At the rVV10 level, Au4H4Se3S (space group Cm) shows an incompressibility of 21 GPa.

According to PET-OMAD-S (machine-learned potential), In3Al2P5 (space group I-4m2) has an incompressibility of 72 GPa.

According to GGA-PBEsol, Ge2SSe (space group R-3m) has an incompressibility of 69 GPa.

At the PET-OMAD-S (machine-learned potential) level, Ga3P2As (space group Imm2) shows an incompressibility of 72 GPa.

At the GGA-PBEsol level, Sr3CaS3O (space group P4/mmm) shows an incompressibility of 59 GPa.

At the GGA-PBEsol level, MgPb4S5 (space group Immm) shows an incompressibility of 61 GPa.

At the PET-OMat-S (machine-learned potential) level, Ca2IrZnC (space group P4/mmm) shows an incompressibility of 73 GPa.

At the GGA-PBEsol level, MgAs4 (space group P2_1/c) shows an incompressibility of 49 GPa.